{"compound": "MoSiC₂", "space_group": "P3m1, trigonal", "method": "PET-MAD-S 1.6 (machine-learned potential)", "average volume per atom [Å³/atom]": 11}
{"compound": "Ga₂PAs", "space_group": "Pmn2₁, orthorhombic", "system": "+2% isotropic strain within the (001) plane", "method": "HSE06@PBE", "calculated band gap Eg [eV]": 1.6, "observed": "unstrained GaP0.5As0.5 (alloy, F-43m): band gap 2.05 eV"}
{"compound": "GaIn₆P₇", "space_group": "R3m, rhombohedral", "method": "GGA-PBEsol", "ΔHf [eV per atom]": -0.2}
{"compound": "Zn2SiGeP4", "space_group": "Pc", "system": "+1.2% biaxial strain in the (010) plane", "method": "PET-OMat-S+D3(BJ) (machine-learned potential)", "energy difference ΔE with respect to the unstrained lattice [meV per atom]": 3.111, "direction-averaged in-plane stress σip (positive for tension) [GPa]": 2.138}